Cu5Ge (No. 155) (+2.4% biaxial strain in the (0001) plane) was studied in DFT (LDA), where its volume equals 11.9 Å³/atom.
La4Ag3Zn (No. 123) was studied in hybrid DFT (HSE06), where its volume equals 28.0 Å³/atom.